Calculated properties

Calculations on RhBr3 (C2/m) with optB88-vdW//rev-vdW-DF2 (remark: not checked against measurements; has imaginary modes) yield a harmonic free energy of formation at 200 °C (from solid Rh and Br2 gas at 1 bar) of -0.412 eV/atom, a harmonic free energy of formation at 300 °C (from solid Rh and Br2 gas at 1 bar) of -0.350 eV/atom and a harmonic free energy of formation at 400 °C (from solid Rh and Br2 gas at 1 bar) of -0.289 eV/atom.

With rev-vdW-DF2, we obtain for trimolybdenum phosphide (#121) (remark: not checked against measurements) a harmonic free energy of formation at 200 °C (from solid Mo and black phosphorus) of -0.354 eV/atom, a harmonic free energy of formation at 300 °C (from solid Mo and black phosphorus) of -0.354 eV/atom and a harmonic free energy of formation at 400 °C (from solid Mo and black phosphorus) of -0.354 eV/atom.

With rev-vdW-DF2, we obtain for iridium trifluoride (#167) (remark: not checked against measurements) a harmonic free energy of formation at 200 °C (from solid Ir and F2 gas at 1 bar) of -1.019 eV/atom, a harmonic free energy of formation at 300 °C (from solid Ir and F2 gas at 1 bar) of -0.956 eV/atom and a harmonic free energy of formation at 400 °C (from solid Ir and F2 gas at 1 bar) of -0.894 eV/atom.

With RPBE//rev-vdW-DF2, we obtain for tungsten difluoride dioxide (#63) (remark: not checked against measurements; has imaginary modes) a harmonic free energy of formation at 200 °C (from solid W and O2 gas at 1 bar and F2 gas at 1 bar) of -1.978 eV/atom, a harmonic free energy of formation at 300 °C (from solid W and O2 gas at 1 bar and F2 gas at 1 bar) of -1.912 eV/atom and a harmonic free energy of formation at 400 °C (from solid W and O2 gas at 1 bar and F2 gas at 1 bar) of -1.847 eV/atom.

Calculations on alpha-MoSi2 (I4/mmm) with optB88-vdW//rev-vdW-DF2 (remark: not checked against measurements) yield a harmonic free energy of formation at 200 °C of -0.319 eV/atom, a harmonic free energy of formation at 300 °C of -0.316 eV/atom and a harmonic free energy of formation at 400 °C of -0.314 eV/atom.

With RPBE//rev-vdW-DF2, we obtain for V3B2 (P4/mbm) (remark: not checked against measurements) a harmonic free energy of formation at 200 °C of -0.691 eV/atom, a harmonic free energy of formation at 300 °C of -0.684 eV/atom and a harmonic free energy of formation at 400 °C of -0.676 eV/atom.

Calculations on CoB (Pnma) with r2SCAN+rVV10//rev-vdW-DF2 (remark: not checked against measurements) yield a harmonic free energy of formation at 200 °C of -0.318 eV/atom, a harmonic free energy of formation at 300 °C of -0.318 eV/atom and a harmonic free energy of formation at 400 °C of -0.318 eV/atom.

With r2SCAN+rVV10//rev-vdW-DF2, we obtain for zinc-blende aluminium phosphide (#216) (remark: not checked against measurements; has imaginary modes) a harmonic free energy of formation at 200 °C (from solid Al and black phosphorus) of -0.710 eV/atom, a harmonic free energy of formation at 300 °C (from solid Al and black phosphorus) of -0.705 eV/atom and a harmonic free energy of formation at 400 °C (from solid Al and black phosphorus) of -0.700 eV/atom.

Calculations on monoclinic ZrO2 (P21/c) with optB88-vdW//rev-vdW-DF2 (remark: not checked against measurements) yield a harmonic free energy of formation at 200 °C (from solid Zr and O2 gas at 1 bar) of -3.404 eV/atom, a harmonic free energy of formation at 300 °C (from solid Zr and O2 gas at 1 bar) of -3.340 eV/atom and a harmonic free energy of formation at 400 °C (from solid Zr and O2 gas at 1 bar) of -3.276 eV/atom.

With RPBE//rev-vdW-DF2, we obtain for tungsten hexachloride (#148) (remark: not checked against measurements; has imaginary modes) a harmonic free energy of formation at 200 °C (from solid W and Cl2 gas at 1 bar) of -0.461 eV/atom, a harmonic free energy of formation at 300 °C (from solid W and Cl2 gas at 1 bar) of -0.397 eV/atom and a harmonic free energy of formation at 400 °C (from solid W and Cl2 gas at 1 bar) of -0.334 eV/atom.

Calculations on Ta₆Zn₇ (#166) with r2SCAN+rVV10//rev-vdW-DF2 (remark: not checked against measurements) yield a harmonic free energy of formation at 200 °C of -0.126 eV/atom, a harmonic free energy of formation at 300 °C of -0.118 eV/atom and a harmonic free energy of formation at 400 °C of -0.110 eV/atom.

Calculations on TiSi2-type RuAl₂ with optB88-vdW//rev-vdW-DF2 (remark: not checked against measurements) yield a harmonic free energy of formation at 200 °C of -0.671 eV/atom, a harmonic free energy of formation at 300 °C of -0.665 eV/atom and a harmonic free energy of formation at 400 °C of -0.659 eV/atom.